DFT results

trigonal Co₆Pd (P-3m1) was studied in EAM (force field), where its cell volume per atom equals 12 Å3/atom.